DFT results

With LAK on r²SCAN geometries, we obtain for an O atom (neighbours Ga at 1.89 Å (which has 3 O), Zn at 1.97 Å (4 O), In at 2.04 Å (5 O); 3.16 Å from the defect) at an O vacancy (charge +1; the missing O was bonded to 2 Ga and 1 Zn; nearest metals Zn at 1.8 Å, Ga at 1.8 Å, Ga at 2.8 Å, Ga at 3.7 Å and In at 3.9 Å) in InGaZnO4 in a low-density amorphous state at 5.24 g/cm³ (remark: not checked against measurements; a learned potential made the glass; this form is never the stable one in HSE06) an isotropic ¹⁷O hyperfine constant a_iso of -40.9 MHz, a ¹⁷O hyperfine tensor eigenvalue closest to zero of -29.8 MHz, a principal ¹⁷O HFCC (middle in magnitude) of -30.0 MHz and a ¹⁷O hyperfine principal value (largest in magnitude) of -62.8 MHz.